Computed values

## Ba₂LaO₆Ru in R-3, uniaxially strained by +2% along [0001], zero transverse strain
PET-OMat-S+D3(BJ) (machine-learned potential) results
remark: not the ground state; without LO-TO splitting
maximum zone-center phonon frequency (no LO-TO splitting): 705 1/cm

## tetragonal intermetallic MgPtPd<sub>2</sub> in P4/mmm, #123, (001)-plane biaxial strain: -1%
HSE06 results
remark: without LO-TO splitting
maximum zone-center phonon frequency (no LO-TO splitting): 257 1/cm